Simulation summary

Calculations on one impact of a neutral 25 eV Ar atom on fluorinated monoclinic HfO$_2$($\bar{1}$11) at a coverage of 18.3 F nm⁻² (incident at 55° from the normal, on a line that passes 1.85 Å from F 1.2 Å above the top and 0.91 Å from F 0.9 Å above the top, slab at 0 K) with r2SCAN molecular dynamics (remark: not checked against measurements; the total energy wasn't well conserved; one trajectory, not a mean) yield an Ar kinetic energy after reflection of 3.09 eV and a scattered Ar energy normalized to its incident energy of 12.3 %. With r2SCAN molecular dynamics, we obtain for one impact of a neutral 50 eV Ar atom on bare non-crystalline Al$_2$O$_3$ (normal incidence, aimed 0.1 Å from the highest Al atom, along a line passing 0.10 Å from Al 0.5 Å below the top and 1.69 Å from O at the top, slab at 0 K) (remark: not checked against measurements; one trajectory, not a mean; a learned potential made the glass) an Ar kinetic energy after reflection of 1.40 eV, a scattered Ar energy normalized to its incident energy of 2.8 %, an outgoing angle of the reflected argon atom with respect to the surface normal of 56 ° and a scattering angle of reflected Ar relative to the incident direction of 124 °. Calculations on one impact of a neutral 75 eV Ar atom on clean W(110) (normal incidence, aimed at a point 0.1 Å from the middle of the widest gap between the top atoms, trajectory passing 1.57 Å and 1.73 Å from two topmost W atoms, slab at 0 K) with r2SCAN molecular dynamics (remark: one trajectory, not a mean) yield an Ar kinetic energy after reflection of 4.51 eV, a scattered Ar energy normalized to its incident energy of 6.0 %, an outgoing angle of the reflected argon atom with respect to the surface normal of 18 ° and a scattering angle of reflected Ar relative to the incident direction of 162 °.